The (10-10) surface of wurtzite MgO (14.3 Å thick layer) was studied in HSE06 hybrid DFT, where its calculated smallest valence-to-conduction band gap at the same k-point equals 4.522 eV. In experiments on bulk MgO (Fm-3m), the band gap is 7.7 eV (approximate).
A neutral Sb vacancy in a sheet of InSbTe3 (20-atom simulation cell) was studied in DFT (PBEsol) (remark: doubtful), where its work function Φ equals 5.0 eV.
The (0001) surface of hcp Pd in P63/mmc (13.7 Å film) was studied in DFT (PBEsol), where its E_surf equals 1.6 J m-2. When Pd (fcc, Fm-3m) is measured, the mean surface energy is 2.1 J/m².
The (010) surface of monoclinic NaOH (5.1 Å thick layer) was studied in DFT (PBEsol), where its E_surf equals 0.5 J m-2.
Within PBE+D3(BJ), a sheet of Ga2TeSe in R3m (2-layer) is found to have an average distance from each atom to its closest neighbor of 2.512 angstrom, a distance between the outermost atomic planes of 12.96 angstrom and an average layer-to-layer distance of 8.072 angstrom.
Within PBE+D3, a neutral Au-on-Mg antisite in B2 MgAu in Pm-3m (32-atom cell) is found to have an electronic density of states near the Fermi level (within about 0.4 eV) of 0.259 states/eV per atom.
The (001) surface of rock-salt LaAs in Fm-3m (15.3 Å film) was studied in r2SCAN meta-GGA, where its valence band maximum below the vacuum level equals 3.8 eV.
Within HSE06 hybrid DFT, Ti2GeO6 in C222 is found to have a calculated bandgap of 5.4 eV.